Computed values

Cs2TaNbO6 [Imm2, No. 44] by PBEsol (remark: doubtful: it relaxed to a cell whose proportions differ from the given one's by over 8%) -> lowest zone-centre optic mode frequency (negative when imaginary) 44.53 cm⁻¹, average ε_∞ 3.882, directionally averaged long-wavelength refractive index 1.970
4H-tin disulfide by rev-vdW-DF2 -> lowest zone-centre optic mode frequency (negative when imaginary) 31.67 cm⁻¹
MgCd2Se3 [Cmc2_1, No. 36] by PBEsol -> lowest zone-centre optic mode frequency (negative when imaginary) 36.31 cm⁻¹
CsGaGeSeS3 [P1, No. 1] by r2SCAN -> lowest zone-centre optic mode frequency (negative when imaginary) 39.67 cm⁻¹, average ε_∞ 5.065, directionally averaged long-wavelength refractive index 2.251
Ag2Au2SnPbO4 [C2], -1% biaxial strain in the (001) plane by PBEsol -> lowest zone-centre optic mode frequency (negative when imaginary) 25.41 cm⁻¹
ScInTe2 [P6_3/mmc, No. 194] by PBEsol -> lowest zone-centre optic mode frequency (negative when imaginary) 38.12 cm⁻¹
NaLiZnSnSe4 [Pc, No. 7] by PBEsol -> lowest zone-centre optic mode frequency (negative when imaginary) 35.20 cm⁻¹, average ε_∞ 5.830, directionally averaged long-wavelength refractive index 2.414
NaIn3P2Se2 [P-4m2, No. 115] by MACE-MPA-0 (machine-learned potential) -> lowest zone-centre optic mode frequency (negative when imaginary) 36.58 cm⁻¹